[vdW-DF] ordered PtPd3As0.5P0.5 [Cm] (remark: doubtful: it includes the strain energy of another functional's geometry): excess enthalpy over a mechanical mixture of C2/m PtPd3P and C2/m PtPd3As = 5.555 meV/atom